Compound & System & Theory & Remark & Result \\
\hline
amorphous SiO2 with 4.1 OH per nm² & reaction O-H* + Ru(dmbd)(CO)3 → O-Ru(CO)3(dmbd·H)* (Ru(dmbd)(CO)3 = tricarbonyl(2,3-dimethylbutadiene)ruthenium) at a full inhibitor layer of acetic acid (bound by AcOH + OH* → C2H3O2* + H2O; 3.4 per nm²), less one molecule per cell,, 1.45 nm² cell, gas at 10 Pa & transition-state theory on rev-vdW-DF2//r²SCAN+rVV10 & not checked against measurements; one patch of a glass that a learned potential made; the slab has a lower form; with estimated vibrations & Arrhenius parameter E_a for the rate constant from the adsorbed state at 250 °C 1.25 eV; log10 of the rate constant from the adsorbed state in s⁻¹ at 250 °C 0.6; decadic logarithm of the reverse reaction rate constant, k in s⁻¹, at 250 °C 3.9; lg(r_f / s⁻¹) per site, reverse reaction excluded, T = 250 °C -8.5 \\
a-Si3N4 with 4.3 NH2/nm² and 4.3 NH/nm² & reaction N-H* + Ta(NMe2)5 → N-Ta(NMe2)4* + HNMe2 (Ta(NMe2)5 = pentakis(dimethylamido)tantalum), 1.16 nm² surface unit cell, gas-phase pressure of 10 Pa & transition-state theory on rev-vdW-DF2//r²SCAN+rVV10 & this method missed its lab check on sticking probabilities; its edge-sharing tetrahedra may be unusually reactive; one patch of a glass that a learned potential made; the slab has a lower form & Arrhenius parameter E_a for the rate constant from the adsorbed state at 250 °C 0.57 eV; log10 of the rate constant from the adsorbed state in s⁻¹ at 250 °C 6.2; decadic logarithm of the reverse reaction rate constant, k in s⁻¹, at 250 °C 8.2; log10 of the reactive sticking coefficient at 250 °C -5.4 \\
clean (111) facet of Cu & reaction Hf(NMe2)4 → C8H23HfN4* + H* (by C-H scission; Hf(NMe2)4 = tetrakis(dimethylamido)hafnium) at a full inhibitor layer of 1,3-dimethylimidazol-2-ylidene (bound by IMe → C5H7N2* + ½ H2; 3.4 per nm²), 1.48 nm² surface unit cell, gas-phase pressure of 10 Pa & transition-state theory on optB88-vdW//r²SCAN+rVV10 & not checked against measurements; its electronic state is in doubt; the inhibitors move aside, over an unknown barrier; with estimated vibrations & Arrhenius parameter E_a for the rate constant from the adsorbed state at 250 °C 1.99 eV; log10 of the rate constant from the adsorbed state in s⁻¹ at 250 °C -9.3; log10 of the reactive sticking coefficient at 250 °C -20.4 \\
clean (110) facet of W & reaction Hf(NMe2)4 → C8H23HfN4* + H* (by C-H scission; Hf(NMe2)4 = tetrakis(dimethylamido)hafnium) at a full inhibitor layer of (diethylamino)trimethylsilane (bound by SiMe3(NEt2) → SiC7H18N* + ½ H2; 2.0 per nm²), 1.48 nm² surface unit cell, gas-phase pressure of 10 Pa & transition-state theory on optB88-vdW//r²SCAN+rVV10 & not checked against measurements; an unconfirmed saddle; its electronic state is in doubt; the inhibitors move aside, over an unknown barrier; with estimated vibrations & Arrhenius parameter E_a for the rate constant from the adsorbed state at 250 °C 1.27 eV; log10 of the rate constant from the adsorbed state in s⁻¹ at 250 °C -3.7 \\
bare Ru(0001) & reaction Hf(NEtMe)4 → C12H31HfN4* + H* (by C-H scission; Hf(NEtMe)4 = tetrakis(ethylmethylamido)hafnium) at a full inhibitor layer of bis(dimethylamino)dimethylsilane (bound by SiMe2(NMe2)2 → SiC6H17N2* + ½ H2; 1.9 per nm²), 1.57 nm² cell, gas at 10 Pa & transition-state theory on rev-vdW-DF2//r²SCAN+rVV10 & not checked against measurements; the inhibitors move aside, over an unknown barrier; with estimated vibrations & Arrhenius parameter E_a for the rate constant from the adsorbed state at 250 °C 1.13 eV; log10 of the rate constant from the adsorbed state in s⁻¹ at 250 °C -1.2; decadic logarithm of the reverse reaction rate constant, k in s⁻¹, at 250 °C 6.1; log10 of the reactive sticking coefficient at 250 °C -16.1 \\
amorphous Al2O3 with 7.2 OH per nm² & reaction [C6H5N]H* + Hf(NMe2)4 → [C6H5N]Hf(NMe2)3* + HNMe2 (Hf(NMe2)4 = tetrakis(dimethylamido)hafnium) at a full inhibitor layer of aniline (bound by aniline + OH* → C6H6N* + H2O; 4.5 per nm²), less one molecule per cell,, 1.11 nm² cell, gas at 10 Pa & transition-state theory on optB88-vdW//r²SCAN+rVV10 & not checked against measurements; one patch of a glass that a learned potential made; the slab has a lower form; with estimated vibrations & Arrhenius parameter E_a for the rate constant from the adsorbed state at 250 °C 1.77 eV; log10 of the rate constant from the adsorbed state in s⁻¹ at 250 °C -8.2; decadic logarithm of the reverse reaction rate constant, k in s⁻¹, at 250 °C 9.7; log10 of the reactive sticking coefficient at 250 °C -18.7 \\
amorphous Ta2O5 surface bearing 4.7 OH groups per nm² & reaction O-H* + MoO2Cl2 → O-MoO2Cl* + HCl at a full inhibitor layer of bis(dimethylamino)dimethylsilane (bound by SiMe2(NMe2)2 + H* → SiC4H12N* + C2H7N; 3.1 per nm²), 1.27 nm² surface unit cell, gas-phase pressure of 10 Pa & transition-state theory on rev-vdW-DF2//r²SCAN+rVV10 & not checked against measurements; an unconfirmed saddle; one patch of a glass that a learned potential made; the slab has a lower form; with estimated vibrations & Arrhenius parameter E_a for the rate constant from the adsorbed state at 400 °C 1.53 eV; log10 of the rate constant from the adsorbed state in s⁻¹ at 400 °C 1.8; decadic logarithm of the reverse reaction rate constant, k in s⁻¹, at 400 °C 12.6; log10 of the reactive sticking coefficient at 400 °C -11.1 \\
amorphous HfO2 with 6.7 OH per nm² & reaction [C5H7O2]* + Ru(tmm)(CO)3 → [C5H7O2]Ru(tmm)(CO)2* + CO (Ru(tmm)(CO)3 = tricarbonyl(trimethylenemethane)ruthenium) at a full inhibitor layer of acetylacetone (enol) (bound by Hacac + OH* → C5H7O2* + H2O; 3.3 per nm²), 1.19 nm² cell, gas at 10 Pa & transition-state theory on HSE06-D3(BJ)//r²SCAN+rVV10 & not checked against measurements; one patch of a glass that a learned potential made; with estimated vibrations & Arrhenius parameter E_a for the rate constant from the adsorbed state at 250 °C 2.27 eV; log10 of the rate constant from the adsorbed state in s⁻¹ at 250 °C -8.7; decadic logarithm of the reverse reaction rate constant, k in s⁻¹, at 250 °C 9.2; log10 of the reactive sticking coefficient at 250 °C -21.8 \\
clean (110) facet of Mo & reaction Ru(tmm)(CO)3 → Ru(tmm)(CO)2* + CO* (Ru(tmm)(CO)3 = tricarbonyl(trimethylenemethane)ruthenium) at a full inhibitor layer of butanal (bound by butanal → C4H7O* + ½ H2; 5.9 per nm²), less one molecule per cell,, 1.54 nm² surface unit cell, gas-phase pressure of 10 Pa & transition-state theory on optB88-vdW//r²SCAN+rVV10 & not checked against measurements; from a constrained structure, not a true saddle; the inhibitors move aside, over an unknown barrier; the top may be a constrained point on the way into the layer; with estimated vibrations & Arrhenius parameter E_a for the rate constant from the adsorbed state at 250 °C 1.86 eV; log10 of the rate constant from the adsorbed state in s⁻¹ at 250 °C -6.9; log10 of the reactive sticking coefficient at 250 °C -20.9 \\
H/O/TiN(111) with a full O layer on the next-layer N sites and an H:O ratio of 1:3, H sitting on O & reaction O-H* + MoCp2H2 → O-MoH(C5H5)2* + H2 (MoCp2H2 = bis(cyclopentadienyl)dihydridomolybdenum), 0.93 nm² surface unit cell, gas-phase pressure of 10 Pa & transition-state theory on optB88-vdW//r²SCAN+rVV10 & r2SCAN+rVV10 missed its lab check on sticking probabilities; from a constrained structure, not a true saddle; with estimated vibrations & Arrhenius parameter E_a for the rate constant from the adsorbed state at 250 °C 1.15 eV; log10 of the rate constant from the adsorbed state in s⁻¹ at 250 °C 1.7; log10 of the reactive sticking coefficient at 250 °C -5.7 \\
amorphous TiO2 surface bearing 4.1 OH groups per nm² & reaction O-H* + MoO2Cl2 → O-MoO2Cl* + HCl at a full inhibitor layer of acetylacetone (enol) (bound by Hacac + OH* → C5H7O2* + H2O; 2.0 per nm²), less one molecule per cell,, 1.46 nm² surface unit cell, gas-phase pressure of 10 Pa & transition-state theory on HSE06-D3(BJ)//r²SCAN+rVV10 & not checked against measurements; from a constrained structure, not a true saddle; one patch of a glass that a learned potential made; with estimated vibrations & Arrhenius parameter E_a for the rate constant from the adsorbed state at 400 °C 0.57 eV; log10 of the rate constant from the adsorbed state in s⁻¹ at 400 °C 8.2; log10 of the reactive sticking coefficient at 400 °C -0.3 \\
Mo native oxide, modeled as a-MoO3 with 4.1 OH/nm² & reaction O-H* + Hf(NMe2)4 → O-Hf(NMe2)3* + HNMe2 (Hf(NMe2)4 = tetrakis(dimethylamido)hafnium) at a full inhibitor layer of aniline (bound by aniline + OH* → C6H6N* + H2O; 2.7 per nm²), 1.46 nm² surface unit cell, gas-phase pressure of 10 Pa & transition-state theory on r²SCAN+rVV10 & not checked against measurements; a structure isn't fully relaxed; from a constrained structure, not a true saddle; its electronic state is in doubt; one patch of a glass that a learned potential made; with estimated vibrations & Arrhenius parameter E_a for the rate constant from the adsorbed state at 250 °C 1.18 eV; log10 of the frequency factor for reaction of the adsorbed molecule in s⁻¹ at 250 °C 13.1; log10 of the rate constant from the adsorbed state in s⁻¹ at 250 °C 1.7; decadic logarithm of the reverse reaction rate constant, k in s⁻¹, at 250 °C -6.0; log10 of the reactive sticking coefficient at 250 °C -1.4 \\
clean (0001) facet of Co & reaction aniline → NHPh* + H* (by N-H scission), 0.84 nm² surface unit cell, gas-phase pressure of 10 Pa & transition-state theory on rev-vdW-DF2//r²SCAN+rVV10 & this method missed its lab check on sticking probabilities & Arrhenius parameter E_a for the rate constant from the adsorbed state at 250 °C 0.64 eV; log10 of the rate constant from the adsorbed state in s⁻¹ at 250 °C 6.9; decadic logarithm of the reverse reaction rate constant, k in s⁻¹, at 250 °C 5.3; log10 of the reactive sticking coefficient at 250 °C 0.0 \\